Computed values

| crystal | space group | system | theory | remark | result |
|---|---|---|---|---|---|
| ordered Sc0.875Ga0.125N | I4/mmm, tetragonal | - | HSEsol | - | theoretical Eg 1.05 eV |
| MnRuPtAl | F-43m, cubic | - | r2SCAN+SOC | - | magnetic moment 1.02 μB/atom |
| EuMn2As2 | P-3m1 | - | PET-OMat-S (machine-learned potential) | not the ground state | lowest optical-branch frequency at the BZ center (negative for an imaginary mode) 109.4 cm⁻¹ |
| ZrNb2AlC2 | P63/mmc | - | DFT (r2SCAN) | - | average volume per atom 14.1 Å^3/atom |
| Al5C3N | P6_3mc, hexagonal | +0.5% uniaxial strain along [11-20] | DFT (r2SCAN) | - | εs 14.1 |
| LaAlWO6 | P312 | - | DFT-PBEsol | doubtful | directionally averaged hole effective mass (harmonic mean) 1.662 m_e |
| LaLuO3 | Pnma | - | PET-OMat-S (machine-learned potential) | - | average volume per atom 14.7 Å^3/atom |
| MgZr3Pt2AuAl2 | Amm2, orthorhombic | - | hybrid DFT (HSE06) | - | electronic DOS in a window of about ±0.2 eV centered on the Fermi energy 0.224 states/eV per atom |
| MgCd2ZnS4 | R3m, rhombohedral | - | SevenNet-0 (machine-learned potential) | - | lowest optical-branch frequency at the BZ center (negative for an imaginary mode) 36.46 cm⁻¹ |
| TaWRu6 | P4/mmm, tetragonal | - | AM05 | - | average volume per atom 14.0 Å^3/atom |
| K2LiAlH6 | Fm-3m, cubic | at 1.5 GPa | M06-2X | - | theoretical Eg 6.04 eV |
| CaBiS2Br | C2/m, monoclinic | +1% biaxial strain in the (010) plane | GW (G₀W₀@PBE) | - | theoretical Eg 3.06 eV |